DFT results

| Formula | Symmetry | Method | Theoretical band gap E$_{g}$ [eV] |
|---|---|---|---|
| CuBe$_{3}$S$_{4}$ | P$\bar{4}$m2 | r2SCAN+rVV10 | 0.00 |